First-principles data

gallium zinc oxide (amorphous, 1 Ga per 2 Zn), Ga atom (with a share of the trapped electrons; neighbours O at 1.83, 1.89 and 1.96 Å; nearest metal Zn at 2.55 Å; 1.4 Å from the defect) at an O vacancy (charge 0; the missing O was bonded to 1 Ga and 3 Zn; nearest metals Ga at 1.4 Å, Zn at 1.6 Å, Zn at 2.2 Å, Zn at 2.3 Å and Zn at 3.2 Å) by LAK on r2SCAN geometries (remark: such values missed their lab check; a learned potential made the glass) → ⁷¹Ga quadrupolar coupling constant C_Q 23.4 MHz, EFG asymmetry parameter η 0.80
indium gallium oxide (amorphous, 1 In per 2 Ga), Ga atom (neighbours O at 1.95, 1.97, 1.98 and 2.12 Å; H at 1.59 Å; nearest metal Ga at 3.02 Å; 1.59 Å from the defect) at an O vacancy holding two H (charge 0; as two H on metals; the missing O was bonded to 3 Ga; nearest metals Ga at 1.9 Å, Ga at 2.3 Å, Ga at 2.4 Å, Ga at 2.9 Å and Ga at 3.0 Å) by r2SCAN (remark: such values missed their lab check; a learned potential made the glass) → ⁷¹Ga quadrupolar coupling constant C_Q -23.4 MHz, EFG asymmetry parameter η 0.66
amorphous In-Ga-Zn-O (In:Ga:Zn = 1:3:2), Ga atom (bonded to 4 O; to 5 O without the defect; 2.31 Å from the defect) at an O vacancy (charge +2; the missing O was bonded to 3 Ga and 1 Zn; nearest metals Ga at 2.1 Å, Ga at 2.3 Å, Ga at 2.3 Å, Zn at 2.4 Å and Ga at 3.0 Å) by LAK on r2SCAN geometries (remark: such values missed their lab check; a learned potential made the glass) → ⁷¹Ga quadrupolar coupling constant C_Q 14.4 MHz
gallium zinc oxide (amorphous, 2 Ga per 1 Zn), Ga atom (bonded to 5 O; 3.60 Å from the defect) at an O vacancy holding one H (charge +1; as H on metal; the missing O was bonded to 2 Ga and 1 Zn; nearest metals Ga at 1.7 Å, Zn at 1.8 Å, Ga at 3.0 Å, Zn at 3.3 Å and Ga at 3.5 Å) by r2SCAN (remark: such values missed their lab check; a learned potential made the glass; the sign means little, as η is near 1) → ⁷¹Ga quadrupolar coupling constant C_Q -11.3 MHz, EFG asymmetry parameter η 0.99
gallium zinc oxide (amorphous, 5 Ga per 1 Zn), Ga atom (bonded to 4 O at 1.80 to 1.88 Å) (the higher in coupling of 2 such), undefected host, quenched structure no. 4 by HSE06 on r2SCAN geometries (remark: such values missed their lab check; a learned potential made the glass) → ⁷¹Ga quadrupolar coupling constant C_Q 28.0 MHz
amorphous In-Ga-Zn oxide (In:Ga:Zn = 1:4:1), Ga atom (bonded to 4 O; 2.64 Å from the defect) at an O vacancy holding two H (charge +2; as one H on metal and a hydroxyl; the missing O was bonded to 2 Ga and 1 Zn; nearest metals Ga at 1.9 Å, Ga at 2.2 Å, Zn at 2.6 Å, Ga at 3.0 Å and Ga at 3.6 Å) by r2SCAN (remark: such values missed their lab check; a learned potential made the glass) → ⁷¹Ga quadrupolar coupling constant C_Q 11.5 MHz, EFG asymmetry parameter η 0.29
amorphous In-Ga-Zn-O (In:Ga:Zn = 2:3:1), Ga atom (bonded to 6 O; 3.31 Å from the defect) at interstitial H (charge -1; as H on metal; nearest metals Ga at 1.5 Å, Ga at 2.4 Å, Ga at 2.8 Å, Ga at 3.1 Å and Ga at 3.3 Å) by r2SCAN (remark: such values missed their lab check; a learned potential made the glass; usually not the lowest form at this charge; includes a lasting rearrangement of the glass) → ⁷¹Ga quadrupolar coupling constant C_Q -13.0 MHz, EFG asymmetry parameter η 0.26
amorphous In-Ga-Zn-O (In:Ga:Zn = 4:1:1), Ga atom (bonded to 4 O; 3.65 Å from the defect) at interstitial H (charge -1; as H on metal; nearest metals Zn at 1.8 Å, In at 1.8 Å, Zn at 3.2 Å, Ga at 3.4 Å and Ga at 3.7 Å) by HSE06 on r2SCAN geometries (remark: such values missed their lab check; a learned potential made the glass; usually not the lowest form at this charge; includes a lasting rearrangement of the glass) → ⁷¹Ga quadrupolar coupling constant C_Q 16.8 MHz
amorphous In-Ga-Zn-O (In:Ga:Zn = 1:2:1), Ga atom (with a share of the trapped electrons; neighbours O at 1.89, 1.97 and 2.02 Å; H at 2.05 Å; nearest metal Ga at 2.40 Å; 1.69 Å from the defect) at an O vacancy holding one H (charge -1; as H on metal; the missing O was bonded to 1 In and 2 Ga; nearest metals Ga at 1.7 Å, Ga at 2.1 Å, Ga at 2.5 Å, In at 3.2 Å and In at 3.4 Å) by HSE06 on r2SCAN geometries (remark: such values missed their lab check; a learned potential made the glass; metals trap two of the electrons, and in HSE06 such forms are almost never as stable as charge +1; includes a lasting rearrangement of the glass) → ⁷¹Ga quadrupolar coupling constant C_Q -34.6 MHz, EFG asymmetry parameter η 0.27
amorphous In-Ga-Zn oxide (In:Ga:Zn = 3:2:1), Ga atom (bonded to 4 O; to 5 O without the defect; 2.06 Å from the defect) at an O vacancy (charge +2; the missing O was bonded to 2 In and 1 Ga; nearest metals Ga at 2.1 Å, In at 2.4 Å, In at 2.4 Å, In at 3.5 Å and Ga at 3.7 Å) by r2SCAN (remark: such values missed their lab check; a learned potential made the glass) → ⁷¹Ga quadrupolar coupling constant C_Q 18.2 MHz, EFG asymmetry parameter η 0.57
amorphous Ga2O3, Ga atom (bonded to 5 O; 3.34 Å from the defect) at an O vacancy holding two H (charge +2; as one H on metal and a hydroxyl; the missing O was bonded to 3 Ga; nearest metals Ga at 1.9 Å, Ga at 2.3 Å, Ga at 2.5 Å, Ga at 2.7 Å and Ga at 2.9 Å) by r2SCAN (remark: such values missed their lab check; a learned potential made the glass) → ⁷¹Ga quadrupolar coupling constant C_Q 9.6 MHz, EFG asymmetry parameter η 0.78
indium gallium oxide (amorphous, 2 In per 1 Ga), Ga atom (bonded to 4 O; 2.45 Å from the defect) at interstitial H (charge -1; as a hydroxyl; nearest metals Ga at 2.3 Å, Ga at 2.4 Å, In at 2.6 Å, In at 2.8 Å and Ga at 3.0 Å) by HSE06 on r2SCAN geometries (remark: such values missed their lab check; a learned potential made the glass; it may ionize in a larger cell; metals trap two of the electrons, and in HSE06 such forms are almost never as stable as charge +1; includes a lasting rearrangement of the glass) → ⁷¹Ga quadrupolar coupling constant C_Q -15.1 MHz